Compound  Space group  Method  Energy of mixing from Ag2CdSiSTe3 and Ag2CdSiSeTe3 in the P1 structure [meV/atom]
Ag4Cd2Si2SeSTe6  P1  DFT (PBEsol)  -2.756